At the LAK level, an antimony dopant on a germanium site in hexagonal tin germanide SnGe in No. 186 (1 out of 18) (remark: doubtful) shows a near-Fermi-level density of states (DOS, window half-width ≈ 0.4 eV) of 0.125 states/eV per atom.
At the GFN1-xTB (tight binding) level, neutral sulfur on the selenium site in hexagonal TiMoS2Se2 in No. 187 (24-site supercell) (remark: doubtful: it relaxed to a cell whose proportions differ from the given one's by over 8%) shows a near-Fermi-level density of states (DOS, window half-width ≈ 0.4 eV) of 0.556 states/eV per atom.
According to WC, neutral germanium on the silicon site in tetragonal Ge2SiC in No. 115 (32-site supercell) has a near-Fermi-level density of states (DOS, window half-width ≈ 0.4 eV) of 0.078 states/eV per atom.
According to LDA, layered LiTiO2 in R-3m has a near-Fermi-level density of states (DOS, window half-width ≈ 0.4 eV) of 0.405 states/eV per atom.
At the PBEsol level, a neutral carbon-site vacancy (next to 6 Nb) in rhombohedral hafnium niobium carbide HfNb3C4 in No. 166 (32-site supercell) shows a near-Fermi-level density of states (DOS, window half-width ≈ 0.4 eV) of 0.321 states/eV per atom.
According to r2SCAN, orthorhombic V-Pt-Ni compound VPtNi in No. 44 has a near-Fermi-level density of states (DOS, window half-width ≈ 0.4 eV) of 0.799 states/eV per atom.
At the LDA level, Fe substituting for Co in HfMnCoNi in F-43m (25% Fe) shows a near-Fermi-level density of states (DOS, window half-width ≈ 0.4 eV) of 0.912 states/eV per atom, a spin polarization P close to the Fermi level of -18.30 %, a M_tot per cell of 15.98 μ_B and a highest spin magnetic moment among all atomic sites of 2.908 μ_B.
At the PBEsol level, a cadmium dopant on an aluminum site (next to 2 Cu and 5 Pt) in rhombohedral Pt-Cu-Al compound Pt3CuAl4 in No. 146 (25% Cd doping) (remark: doubtful: the average over energy may be far from the value at the Fermi level itself, and can even change the other way) shows a near-Fermi-level density of states (DOS, window half-width ≈ 0.4 eV) of 0.238 states/eV per atom.
According to PBEsol, Zn substituting for Si (site 4 of 4) in HfTiIr2Si4 in Pm (under +2% of biaxial strain in the (001) plane (on the ordered crystal's own axes), 25% Zn) has a near-Fermi-level density of states (DOS, window half-width ≈ 0.4 eV) of 0.414 states/eV per atom.
According to PBE, a sheet of VSe2 has a near-Fermi-level density of states (DOS, window half-width ≈ 0.4 eV) of 0.595 states/eV per atom, a spin polarization P close to the Fermi level of 7.50 % and a highest spin magnetic moment among all atomic sites of 0.682 μ_B.
According to MS2, an oxygen dopant on a nitrogen site (next to 2 Hf and 4 Zr) in monoclinic hafnium zirconium nitride HfZrN2 in No. 12 (25% O doping) has a near-Fermi-level density of states (DOS, window half-width ≈ 0.4 eV) of 0.338 states/eV per atom.
According to LAK, a neutral native zirconium interstitial in tetragonal ZrGeSb in No. 129 (24-site supercell) has a near-Fermi-level density of states (DOS, window half-width ≈ 0.4 eV) of 0.265 states/eV per atom.